First-principles data

| crystal | case | theory | remark | ΔVL on adsorption with respect to the adsorbate-free substrate [eV] |
|---|---|---|---|---|
| amorphous Al$_{2}$O$_{3}$ with 7.2 OH groups/nm² | intact adsorbed W(NtBu)2(NMe2)2, surface coverage 0.45 nm⁻² | r2SCAN on r2SCAN+rVV10 geometries | one small patch, and a learned potential made the glass; the surface is metastable, as it has a lower form; at best metastable, as a reacted form is lower | -0.46 |